Simulation summary

Crystal, Space group, System, Method, Remark, Result
MoTiBi2O8, C2, -, WC, doubtful: it includes the strain energy of another functional's geometry, formation energy -1.99 eV/atom
Zr5HfN6, P2/m, +2.4% biaxial strain in the (001) plane, PET-OMat-S (machine-learned potential), -, strain energy 16.47 meV atom⁻¹; direction-averaged in-plane stress σip (positive for tension) 9.162 GPa